DFT results

According to r2SCAN+SOC, SrZn5 (P6/mmm) (r2SCAN-relaxed structure) has a product of bulk resistivity and electron mean free path for current along a, with constant mean free path of 13.3 ×10⁻¹⁶ Ω m², a ρ₀λ product along c (constant mean free path approximation) of 10.9 ×10⁻¹⁶ Ω m² and a ρ·λ (constant-MFP model, with ρ taken as 3/Tr σ) of 12.4 ×10⁻¹⁶ Ω m².
At the DFT (r2SCAN) level, CaAu2Ge2 (I4/mmm) (r2SCAN-relaxed structure) shows a product of bulk resistivity and electron mean free path for current along a, with constant mean free path of 17.5 ×10⁻¹⁶ Ω m², a ρ₀λ product along c (constant mean free path approximation) of 10.5 ×10⁻¹⁶ Ω m² and a ρ·λ (constant-MFP model, with ρ taken as 3/Tr σ) of 14.3 ×10⁻¹⁶ Ω m².
According to DFT (r2SCAN), Cr5B3 (I4/mcm) (r2SCAN-relaxed structure) has a product of bulk resistivity and electron mean free path for current along a, with constant mean free path of 8.29 ×10⁻¹⁶ Ω m², a ρ₀λ product along c (constant mean free path approximation) of 7.15 ×10⁻¹⁶ Ω m² and a ρ·λ (constant-MFP model, with ρ taken as 3/Tr σ) of 7.87 ×10⁻¹⁶ Ω m².
At the hybrid DFT (HSE06) level, NiCuSb2 (P-3m1) (remark: not checked against measurements) shows a product of bulk resistivity and electron mean free path for current along a, with constant mean free path of 10.4 ×10⁻¹⁶ Ω m², a ρ₀λ product along c (constant mean free path approximation) of 16.7 ×10⁻¹⁶ Ω m² and an orientation-averaged ρ₀λ figure of merit in the constant-mean-free-path approximation of 11.9 ×10⁻¹⁶ Ω m².
At the DFT (r2SCAN) level, AgAuTe4 (P2/c) (r²SCAN geometry, b < a < c setting) (remark: without dispersion, so weakly bound layers or chains may lie too far apart; its Fermi surface is small, so slight doping could change this greatly; it has a gap, or nearly one, in some functional, so may be no metal) shows a ρ·λ (constant-MFP model, with ρ taken as 3/Tr σ) of 816 ×10⁻¹⁶ Ω m².
According to hybrid DFT (HSE06), ZrNi2Si2 (I4/mmm) (r2SCAN-relaxed structure) has a product of bulk resistivity and electron mean free path for current along a, with constant mean free path of 11.9 ×10⁻¹⁶ Ω m², a ρ₀λ product along c (constant mean free path approximation) of 7.23 ×10⁻¹⁶ Ω m² and a ρ·λ (constant-MFP model, with ρ taken as 3/Tr σ) of 9.79 ×10⁻¹⁶ Ω m².
According to hybrid DFT (HSE06), YB2C2 (P4/mbm) (r2SCAN-relaxed structure) has a product of bulk resistivity and electron mean free path for current along a, with constant mean free path of 15.2 ×10⁻¹⁶ Ω m², a ρ₀λ product along c (constant mean free path approximation) of 14.0 ×10⁻¹⁶ Ω m² and a ρ·λ (constant-MFP model, with ρ taken as 3/Tr σ) of 14.8 ×10⁻¹⁶ Ω m².
At the TASK level, ZrNiGa (P-62m) (remark: not checked against measurements; the lattice has imaginary phonons at 295 K in one or more functionals) shows a product of bulk resistivity and electron mean free path for current along a, with constant mean free path of 277 ×10⁻¹⁶ Ω m², a ρ₀λ product along c (constant mean free path approximation) of 9.00 ×10⁻¹⁶ Ω m² and an orientation-averaged ρ₀λ figure of merit in the constant-mean-free-path approximation of 25.3 ×10⁻¹⁶ Ω m².
According to LAK, YPt2In (P63/mmc) (r2SCAN-relaxed structure) has a product of bulk resistivity and electron mean free path for current along a, with constant mean free path of 12.2 ×10⁻¹⁶ Ω m², a ρ₀λ product along c (constant mean free path approximation) of 17.1 ×10⁻¹⁶ Ω m² and a ρ·λ (constant-MFP model, with ρ taken as 3/Tr σ) of 13.5 ×10⁻¹⁶ Ω m².
At the DFT (r2SCAN) level, Ta2OsB2 (P4/mnc) (r2SCAN-relaxed structure) shows a product of bulk resistivity and electron mean free path for current along a, with constant mean free path of 18.4 ×10⁻¹⁶ Ω m², a ρ₀λ product along c (constant mean free path approximation) of 16.2 ×10⁻¹⁶ Ω m² and a ρ·λ (constant-MFP model, with ρ taken as 3/Tr σ) of 17.6 ×10⁻¹⁶ Ω m².
According to DFT (PBEsol), La3TlC (Pm-3m) (r2SCAN structure) has a resistivity–mean free path product, constant-λ approximation of 24.8 ×10⁻¹⁶ Ω m².
At the r2SCAN+SOC level, Ni2ZrSn (Fm-3m) (r2SCAN structure) shows a resistivity–mean free path product, constant-λ approximation of 13.8 ×10⁻¹⁶ Ω m².
According to r2SCAN+SOC, ZrNbP (Pnma) (r²SCAN geometry, b < a < c setting) has a product of bulk resistivity and electron mean free path for current along a, with constant mean free path of 18.3 ×10⁻¹⁶ Ω m², a ρλ along the b axis at constant λ of 23.5 ×10⁻¹⁶ Ω m², a ρ₀λ product along c (constant mean free path approximation) of 19.3 ×10⁻¹⁶ Ω m² and a ρ·λ (constant-MFP model, with ρ taken as 3/Tr σ) of 20.1 ×10⁻¹⁶ Ω m².
According to LAK, B2 TiOs (Pm-3m) (r2SCAN structure) has a resistivity–mean free path product, constant-λ approximation of 26.8 ×10⁻¹⁶ Ω m².
According to LAK, C15b ZrCu5 (r2SCAN-relaxed structure) has a resistivity–mean free path product, constant-λ approximation of 11.3 ×10⁻¹⁶ Ω m².
At the r2SCAN+SOC level, Li3Ga2 (R-3m) (r2SCAN structure) shows a product of bulk resistivity and electron mean free path for current along a, with constant mean free path of 14.6 ×10⁻¹⁶ Ω m², a ρ₀λ product along c (constant mean free path approximation) of 18.1 ×10⁻¹⁶ Ω m² and a ρ·λ (constant-MFP model, with ρ taken as 3/Tr σ) of 15.6 ×10⁻¹⁶ Ω m².